Simulation summary

Within B3LYP-D4/C-PCM, the intermediate in the aqueous oxidation of the Si-Si bond of Si(OH)3-SiH3 (a cluster model of silicon) by H2O2 (6 further explicit waters, etchant at 1 mol/L, multistep oxidation; at this point: adduct) is found to have a r(Si–Si_leaving) of 2.386 Å.
Within B3LYP-D4/C-PCM, the third transition state in the aqueous cleavage of the Si-Si bond of SiH2(SiH3)-SiH3 (a cluster model of silicon) by HO2⁻ (keeping its O-O bond) (3 further explicit waters, etchant at 1 mol/L, associative path; at this point: H transfer) is found to have a r(Si–Si_leaving) of 4.480 Å and a magnitude of the imaginary vibrational frequency of 616 cm⁻¹.
Within B3LYP-D4/C-PCM, the first intermediate in the aqueous cleavage of the Si-Si bond of SiH(OSiH3)2-SiH3 (a cluster model of silicon's native oxide) by HF (3 further explicit waters, etchant at 1 mol/L, associative path; at this point: adduct) is found to have a r(Si–Si_leaving) of 2.356 Å, a d(Si–F) of the new bond of 1.762 Å and an angle of the new bond relative to the bond to the leaving group of 88 degrees.
the first transition state in the aqueous cleavage of the Si-Si bond of Si(OSiH3)3-SiH3 (a cluster model of silicon under its native oxide) by HF2⁻ (3 further explicit waters, etchant at 1 mol/L, associative path; at this point: Si-F forms) was studied in B3LYP-D4/C-PCM, where its r(Si–Si_leaving) equals 2.325 Å, its magnitude of the imaginary vibrational frequency equals 80 cm⁻¹, its Si···F distance for the bond being formed equals 2.194 Å and its ∠(incoming group···central atom–leaving group) equals 76 degrees.